Computed values

Q: What does PBEsol+SOC give for AlGaSSeTe [P1, no. 1]?
A: The m_h* (harmonic average over directions) is 0.520 m₀.

Task: estimate the DFT (r2SCAN) result for CuAgZnBr4 [P1] (P1 order with 67% unlike pairs) (remark: doubtful).
Answer: m_h* (harmonic average over directions) 2.126 m₀

Task: estimate the DFT (PBEsol) result for OP₂Yb₄ [I4/mmm, no. 139] (remark: 4f levels left out).
Answer: m_h* (harmonic average over directions) 0.448 m₀, G_VRH 54.10 GPa, VRH Young's modulus 131.6 GPa, elastic constant C11 189.2 GPa and elastic constant C12 17.78 GPa

Task: estimate the DFT (PBEsol) result for Ba₄BiI₅ [Immm, no. 71] (+2.25% shear, axes [010] and [001]).
Answer: m_h* (harmonic average over directions) 0.503 m₀, E_strained − E_unstrained 0.295 meV per atom and τ 0.090 GPa

Task: estimate the DFT (PBEsol) result for ScBiS3 [R3c] (-2% biaxial strain in the (0001) plane) (remark: doubtful: two programs disagree under PBEsol).
Answer: m_h* (harmonic average over directions) 0.825 m₀

Q: What does mBJ give for BaCl₄Sr [P4/mmm, no. 123] (under biaxial strain of +2.4% in the (110) plane)?
A: The m_h* (harmonic average over directions) is 1.422 m₀.

Q: What does rev-vdW-DF2 give for C₂H₆Hg [P2₁/c, no. 14] (remark: doubtful)?
A: The m_h* (harmonic average over directions) is 2.126 m₀.

Q: What does DFT (r2SCAN) give for AsNO [I2₁2₁2₁, no. 24]?
A: The m_h* (harmonic average over directions) is 2.204 m₀, the G_VRH is 30.40 GPa, the VRH Young's modulus is 74.66 GPa, the Poisson's ratio (Voigt–Reuss–Hill average) is 0.228 and the longitudinal acoustic velocity (polycrystalline average) is 4.687 km s⁻¹.

Task: estimate the optB88-vdW result for AlAsSSi [P3m1, no. 156] (under biaxial strain of -1% in the (0001) plane).
Answer: m_h* (harmonic average over directions) 0.569 m₀

Q: What does optPBE-vdW give for C2H6O6 [P21/c] (at 3 GPa) (remark: doubtful)?
A: The m_h* (harmonic average over directions) is 1.620 m₀.

Q: What does DFT (r2SCAN) give for lime (CaO) ((110) plane strained biaxially by -3.6%, remaining dimensions unchanged)?
A: The m_h* (harmonic average over directions) is 0.869 m₀, the E_strained − E_unstrained is 35.09 meV per atom and the mean biaxial stress (tension positive) is -12.30 GPa.

Task: estimate the DFT (PBEsol) result for monoclinic Ga₂Se₃ (uniaxial strain ε = +1% along [001]).
Answer: m_h* (harmonic average over directions) 0.281 m₀, E_strained − E_unstrained 0.443 meV per atom and axial stress under uniaxial loading (tensile positive) 0.691 GPa

Task: estimate the r2SCAN+rVV10 result for C₁₁H₈BrN₃O [P1̄, no. 2] (at a pressure of 1 GPa) (remark: doubtful).
Answer: m_h* (harmonic average over directions) 2.308 m₀

Task: estimate the r2SCAN+D3(BJ) result for InS₃Sb₃Te₃ [Pm, no. 6] (remark: doubtful: the gap is so narrow that the bands may be inverted).
Answer: m_h* (harmonic average over directions) 0.200 m₀

Q: What does DFT (r2SCAN) give for wurtz-stannite AgCd₂GaS₄?
A: The m_h* (harmonic average over directions) is 0.519 m₀.

Task: estimate the r2SCAN+D4 result for cinnabar-type HgO (under biaxial strain of +1.5% in the (101̄0) plane) (remark: doubtful).
Answer: m_h* (harmonic average over directions) 1.912 m₀